Si_2O≡Si• dangling bond with added OH, near the HfSiO4/Si(001) interface, 0.6 Å into the Si from interface 2, the lower (001) face of Si against HfSiO4 by HISS (remark: one site in one model; shallow levels aren't counted; a lower structure may be missing) -> charge state stable for all Fermi levels in the Si band gap 0.00 e